First-principles data

* In4Rh2YCa (space group Amm2): DFT-r2SCAN 450 nm reflectance 49 %, 550 nm reflectance 47 %, 633 nm reflectance 52 %, 650 nm reflectance 53 %